1. rhombohedral BaMg₄SiSb₂ (R3̄m): r2SCAN meta-GGA minimum directional electron effective mass 0.22 m_e, maximum directional electron effective mass 0.52 m_e, electron effective mass for density of states calculations 0.78 m_e, vertical energy gap from the conduction band edge to the next band up 0.90 eV, minimum CB to CB+1 separation ΔE_min around the CBM 0.67 eV, smallest principal effective mass of holes 0.35 m_e
2. rhombohedral ZrSnO₃ (R3̄): r2SCAN meta-GGA minimum directional electron effective mass 1.24 m_e, maximum directional electron effective mass 1.61 m_e, electron effective mass for density of states calculations 7.07 m_e, vertical energy gap from the conduction band edge to the next band up 0.28 eV, minimum CB to CB+1 separation ΔE_min around the CBM 0.06 eV, smallest principal effective mass of holes 0.54 m_e
3. β-BaCu₂S₂: r²SCAN+rVV10 minimum directional electron effective mass 0.21 m_e, maximum directional electron effective mass 2.59 m_e, electron effective mass for density of states calculations 0.45 m_e, vertical energy gap from the conduction band edge to the next band up 1.33 eV, minimum CB to CB+1 separation ΔE_min around the CBM 1.31 eV, energy of the lowest opposite-spin conduction state above the conduction band minimum 0.00 eV
4. tetragonal BeCrO₄ (I4̄): r2SCAN meta-GGA minimum directional electron effective mass 4.48 m_e, maximum directional electron effective mass 11.84 m_e, electron effective mass for density of states calculations 7.87 m_e, vertical energy gap from the conduction band edge to the next band up 0.37 eV, minimum CB to CB+1 separation ΔE_min around the CBM 0.11 eV, smallest principal effective mass of holes 5.05 m_e
5. trigonal As₂Te₃ (P3̄m1): r2SCAN meta-GGA minimum directional electron effective mass 0.09 m_e, maximum directional electron effective mass 0.16 m_e, electron effective mass for density of states calculations 0.53 m_e, vertical energy gap from the conduction band edge to the next band up 0.57 eV, minimum CB to CB+1 separation ΔE_min around the CBM 0.39 eV, smallest principal effective mass of holes 0.19 m_e; vs experiment: As2Te3 (C2/m): electron mass = 0.36 m_e (300 K); As2Te3 (monoclinic, P21/c): hole mass = 0.5 m_e (density-of-states)
6. Tl2SrS2 (R-3m): r2SCAN meta-GGA minimum directional electron effective mass 0.97 m_e, maximum directional electron effective mass 1.08 m_e, electron effective mass for density of states calculations 2.88 m_e, vertical energy gap from the conduction band edge to the next band up 0.34 eV, minimum CB to CB+1 separation ΔE_min around the CBM 0.21 eV, smallest principal effective mass of holes 0.25 m_e
7. monoclinic CuInGe₂P₄ (Pc): r2SCAN meta-GGA minimum directional electron effective mass 0.28 m_e, maximum directional electron effective mass 1.29 m_e, electron effective mass for density of states calculations 1.73 m_e, vertical energy gap from the conduction band edge to the next band up 0.27 eV, minimum CB to CB+1 separation ΔE_min around the CBM 0.01 eV, energy of the lowest opposite-spin conduction state above the conduction band minimum 0.00 eV
8. CsCl-type CsH (Pm-3m): r2SCAN meta-GGA minimum directional electron effective mass 0.55 m_e, maximum directional electron effective mass 0.55 m_e, electron effective mass for density of states calculations 1.25 m_e, vertical energy gap from the conduction band edge to the next band up 0.00 eV, minimum CB to CB+1 separation ΔE_min around the CBM 0.00 eV, smallest principal effective mass of holes 0.58 m_e
9. monoclinic ZrICl (C2/m): r²SCAN+rVV10 minimum directional electron effective mass 0.40 m_e, electron effective mass for density of states calculations 7.17 m_e, vertical energy gap from the conduction band edge to the next band up 0.82 eV, minimum CB to CB+1 separation ΔE_min around the CBM 0.50 eV, smallest principal effective mass of holes 0.82 m_e, hole effective mass in the heaviest direction 1.84 m_e
10. orthorhombic LiBa₂CuAs₂ (Pmma): r2SCAN meta-GGA minimum directional electron effective mass 0.32 m_e, maximum directional electron effective mass 0.71 m_e, electron effective mass for density of states calculations 0.59 m_e, vertical energy gap from the conduction band edge to the next band up 0.06 eV, minimum CB to CB+1 separation ΔE_min around the CBM 0.04 eV, smallest principal effective mass of holes 0.24 m_e
11. SrCu2SiSe4 (I222): DFT (PBE) minimum directional electron effective mass 0.32 m_e, maximum directional electron effective mass 0.54 m_e, electron effective mass for density of states calculations 0.40 m_e, vertical energy gap from the conduction band edge to the next band up 1.28 eV, minimum CB to CB+1 separation ΔE_min around the CBM 1.20 eV, smallest principal effective mass of holes 0.28 m_e
12. monoclinic ZrBrCl (C2/m): r2SCAN meta-GGA minimum directional electron effective mass 0.35 m_e, electron effective mass for density of states calculations 7.63 m_e, vertical energy gap from the conduction band edge to the next band up 1.02 eV, minimum CB to CB+1 separation ΔE_min around the CBM 0.53 eV, smallest principal effective mass of holes 1.02 m_e, hole effective mass in the heaviest direction 1.69 m_e
13. orthorhombic RbAuO₂ (Cmcm): r2SCAN meta-GGA minimum directional electron effective mass 0.62 m_e, maximum directional electron effective mass 4.06 m_e, electron effective mass for density of states calculations 2.82 m_e, vertical energy gap from the conduction band edge to the next band up 0.08 eV, minimum CB to CB+1 separation ΔE_min around the CBM 0.00 eV, smallest principal effective mass of holes 0.93 m_e
14. orthorhombic PtI₂ (Pnma): r²SCAN+rVV10 minimum directional electron effective mass 0.31 m_e, maximum directional electron effective mass 7.35 m_e, electron effective mass for density of states calculations 4.62 m_e, vertical energy gap from the conduction band edge to the next band up 0.13 eV, minimum CB to CB+1 separation ΔE_min around the CBM 0.00 eV, smallest principal effective mass of holes 0.74 m_e
15. monoclinic CsSbO₂ (C2/c): r2SCAN meta-GGA minimum directional electron effective mass 0.94 m_e, maximum directional electron effective mass 1.28 m_e, electron effective mass for density of states calculations 1.76 m_e, vertical energy gap from the conduction band edge to the next band up 1.02 eV, minimum CB to CB+1 separation ΔE_min around the CBM 0.77 eV, smallest principal effective mass of holes 1.30 m_e
16. Li2YBiS4 (R-3m): DFT (PBE) minimum directional electron effective mass 0.211 m_e, maximum directional electron effective mass 2.321 m_e, electron effective mass for density of states calculations 0.408 m_e, vertical energy gap from the conduction band edge to the next band up 1.17 eV, smallest principal effective mass of holes 0.951 m_e, hole effective mass in the heaviest direction 1.455 m_e